Simulation summary

- calcium indium fluoride (CaIn2F8) (P21/c, #14): optB86b-vdW density 4.27 g/cm³, energy above competing phases 57 meV/atom
- intermetallic Sc2Ni3Be (R-3m, #166): r²SCAN density 5.81 g/cm³, energy above competing phases 17 meV/atom, cohesive energy 4.76 eV/atom, states at Fermi level 0.55 per eV per atom
- intermetallic SrZn2Sn2 (P21/m, #11): r²SCAN density 6.23 g/cm³, energy above competing phases -1 meV/atom, cohesive energy 2.65 eV/atom, states at Fermi level 0.18 per eV per atom
- lanthanum scandium oxide (La3ScO6) (R-3, #148): r²SCAN+rVV10 density 5.66 g/cm³, energy above competing phases 61 meV/atom, cohesive energy 7.14 eV/atom